Formula & Space group & System & Theory & Remark & Result \\
\hline
Nb4N3 & I4/mmm & vacancy-assisted Al migration, substituting for Nb, as a complex with a vacant Nb site & PBEsol on r2SCAN geometries & not checked against measurements; activation energies built on it missed their lab check & migration energy in the (001) plane 3.40 eV; upper bound on the migration barrier for three-dimensional diffusion 4.27 eV; E_saddle,max (solute hops) − E_min (solute–vacancy pair) 1.84 eV \\
zirconium nitride (ZrN) & Fm-3m & diffusion of interstitial Ti & optB86b-vdW on r2SCAN geometries & not checked against measurements & migration energy for three-dimensional diffusion 0.65 eV; highest saddle-point energy along the Ti diffusion path relative to bulk Ti 8.68 eV \\
monoclinic HfO2 & P21/c & Li migration by the interstitial mechanism, path: the lowest for long-range travel within one plane, charge +1 & r2SCAN & not checked against measurements & diffusion energy barrier 1.21 eV; activation volume for migration (positive when the barrier increases with pressure) 1.8 Å³; ∂E_m/∂ε_biax in the (001) plane, tensile strain positive -44 meV/%; strain sensitivity of the diffusion (migration) barrier, ∂E_m/∂ε, uniaxial stress along [100], tension positive 27 meV/% \\
CoSi2 & Fm-3m & interstitial Si & PBEsol & the same calculation in r2SCAN missed its lab check on diffusion in compounds; its lowest form is Si on Co's site plus Co interstitial & diffusion energy barrier 2.69 eV; sum of defect formation energy and migration barrier, stoichiometric crystal at 300 °C 3.97 eV; E_m relative to the lowest metastable minimum on the path 1.79 eV \\
diffusion of the Co self-interstitial along the coincidence interface of B20 CoSi(001) with N-terminated TiN(111) & - & 6:15 surface unit cells, twist angle 0°, in-plane strain in TiN of 1.5% and -2.4% & PBEsol & the same calculation in r2SCAN missed its lab check; an idealized interface; a path might leave an antisite behind; not relaxed in its magnetic state; may depend on the cell's width; the interface was relaxed in a higher electronic state & migration barrier along [100] 2.45 eV; migration barrier along [010] 2.45 eV; migration barrier along the easiest direction, referenced to bulk 1.16 eV; migration barrier in the easiest direction minus the bulk's, plus the segregation energy -3.83 eV \\
diffusion of the Co self-interstitial along the coincidence interface of CoAl(110) with Si-terminated 3C-SiC(111) & - & 8:11 surface unit cells, twist angle 12.4°, in-plane strain in SiC of 3.1% and -3.3% & PBEsol & the same calculation in r2SCAN missed its lab check; an idealized interface; not relaxed in its magnetic state; the interface was relaxed in a higher electronic state & migration barrier along [001] 2.15 eV; migration barrier along [1-10] 2.06 eV; migration barrier along the easiest direction, referenced to bulk 1.62 eV; migration barrier in the easiest direction minus the bulk's, plus the segregation energy -3.15 eV \\
rocksalt titanium nitride & - & diffusion of interstitial F, path: the lowest for long-range travel & PBEsol & not checked against measurements & diffusion energy barrier 1.16 eV; activation volume for migration (positive when the barrier increases with pressure) 2.1 Å³; biaxial strain sensitivity of the activation energy for migration, (001) plane, tension positive, signed minimum over orientations -371 meV/%; maximum ∂E_m/∂ε_biax over orientations, (001) plane, tensile strain positive 90 meV/%; smallest signed change in migration barrier per unit tensile strain over all orientations, uniaxial stress along [100] -155 meV/%; largest (most positive) strain coefficient of the migration energy among orientations, under uniaxial tension along [100] 229 meV/% \\
wurtzite GaN & P63mc & Sn migration by the vacancy mechanism, path: the lowest for long-range travel within one plane, on Ga's site, paired with a vacancy of Ga, charge -2 & PBEsol & not checked against measurements & diffusion energy barrier 2.30 eV \\
zirconium monosilicide (ZrSi) & Cmcm & silicon-on-zirconium-site plus zirconium monovacancy pair & RPBE & the same calculation in r2SCAN missed its lab check on diffusion in compounds; a lower path may exist & activation energy for migration along [001] 2.56 eV; activation energy for diffusion along c (formation + migration), stoichiometric crystal at 300 °C 7.38 eV; E_m (∥ c) from the lowest metastable minimum on the path 2.49 eV \\
diffusion of the Ru vacancy in bulk RuAl & - & - & RPBE & the same calculation in r2SCAN missed its lab check & energy barrier for migration 1.96 eV \\
nickel monoaluminide (NiAl) & Pm-3m & V(Ni) & RPBE & the same calculation in r2SCAN missed its lab check on diffusion in compounds & diffusion energy barrier 2.42 eV; sum of defect formation energy and migration barrier, stoichiometric crystal at 300 °C 3.03 eV \\
Si adatom on the Si-terminated (110) surface of FeB-type HfSi & - & surface atoms repositioned to the most stable arrangement identified in the cell of the ideal termination & PBEsol & the same calculation in r2SCAN missed its lab check on pure metals' adatoms; a lower path may exist & migration barrier along [001] 0.72 eV; effective diffusion barrier along [001], formation energy plus migration barrier, stoichiometric crystal at 300 °C 0.94 eV; E_m⊥, migration barrier perpendicular to the [001] direction 1.42 eV; diffusion activation energy Q = E_f + E_m across [001], stoichiometric crystal at 300 °C 1.65 eV \\